DFT results

PBEsol run on tetragonal TaAu2Cu (P4/mmm), neutral O interstitial (O_i), 32-atom cell finished: average DOS within approximately ±0.4 eV of the Fermi level = 0.543 states/eV per atom